Computed values

HSE06 predicts that Hf(CN2)2 in Pbcn has a calculated electronic band gap of 3.86 eV.

r²SCAN+rVV10 gives K2SiH2F4 in Imm2 a calculated electronic band gap of 6.46 eV.